[r2SCAN+rVV10] C14H16N2S4 (space group C2/c): calculated band gap = 3.5 eV
[r2SCAN] Mg3Ni8In (space group R3m): calculated band gap = 0.0 eV
[HSE06] Ag2HfTe3 (space group P21/m): calculated band gap = 0.7 eV
[HSE06] Na2NiV2O4F6·2H2O (space group P21/c): calculated band gap = 4.1 eV
[HSE06] Bi2CdO6 (space group P321): calculated band gap = 0.9 eV
[r2SCAN] CaMnFeP2 (space group I-4m2): calculated band gap = 0.0 eV
[r2SCAN] TiPt5Ga (space group P4/mmm): calculated band gap = 0.0 eV
[HSE06] InSnTe3 (space group P-31m): calculated band gap = 0.7 eV
[r2SCAN] Ni2Cu (space group Cmcm): calculated band gap = 0.0 eV
[HSE06] Tl2Pb2Se3 (space group C2/m): calculated band gap = 0.7 eV
[HSE06] cadmium(II) sulfide (space group P42/mnm): calculated band gap = 2.3 eV [experiment: CdS (phase not stated): band gap 2.4 eV (bulk crystal)]
[r2SCAN] NbCo10B3 (space group Fm-3m): calculated band gap = 0.0 eV